GaAs (space group P63/mmc, hexagonal)
functional: PBE+D3(BJ)
bulk modulus K: 78 GPa
experimental value: GaAs (F-43m): bulk modulus = 75.5 GPa

SnSi4C5 (space group P3m1, trigonal)
functional: GFN1-xTB (tight binding)
bulk modulus K: 199 GPa

Ga3AlP3Sb (space group Amm2, orthorhombic)
functional: r2SCAN meta-GGA
bulk modulus K: 75 GPa

TiSSe (space group P-3m1, trigonal)
functional: PBE+D3(BJ)
bulk modulus K: 45 GPa